Calculated properties

AgPt3Ca2Ge4 [P-4m2], neutral vacancy on the platinum sublattice (5-fold site), 30 atoms per supercell / r2SCAN+D3(BJ) / DOS within ~0.4 eV of EF 0.421 states/eV per atom
RhCu5 [C2/m], (010) surface, 3.6 Å film / GAM / DOS within ~0.2 eV of EF 0.557 states/eV per atom
Cd5SSe2Te2 (010) surface [Cm], t_film = 4.4 Å / HSE06 / calculated minimum direct band gap 2.788 eV
SnAl2Sr3Ge [Imm2] / MVS / DOS within ~0.4 eV of EF 0.248 states/eV per atom